{"compound": "MgZnSSe", "space_group": "P3m1, #156", "system": "under an applied pressure of 1.5 GPa", "method": "r2SCAN", "V/N [Å3/atom]": 22.2}
{"compound": "κ-Fe3AlC", "system": "under uniaxial strain of +0.75% in the [001] direction", "method": "PBEsol", "V/N [Å3/atom]": 10.3}
{"compound": "Pb2SSe", "system": "sheet", "method": "PBE", "remark": "doubtful", "calculated band-gap energy [eV]": 1.39}
{"compound": "IrPt2NiGe2", "space_group": "P-4m2, #115", "method": "SevenNet-l3i5 (machine-learned potential)", "formation energy per atom [eV/atom]": -0.31}